Calculations on C10H24Mn2O14 (P-1, #2) with r2SCAN+rVV10 yield an elastic modulus c24 of 10.6 GPa, an elastic modulus c25 of -5.0 GPa, an elastic modulus c26 of -5.9 GPa, an elastic modulus c34 of 2.6 GPa, an elastic modulus c35 of -3.3 GPa and an elastic modulus c36 of -4.6 GPa.
With r²SCAN, we obtain for YNi2Ge2 (I4/mmm) an elastic modulus c11 of 220 GPa, an elastic modulus c12 of 65.0 GPa, an elastic modulus c13 of 99.4 GPa, an elastic modulus c33 of 200 GPa, an elastic modulus c44 of 58.6 GPa and an elastic modulus c66 of 40.7 GPa.
Calculations on Ti5NbC3 (C2/m) with r²SCAN yield an elastic modulus c46 of 11.2 GPa.
Calculations on YP7 (P2_1/c, #14) with r²SCAN yield an elastic modulus c46 of -7.1 GPa.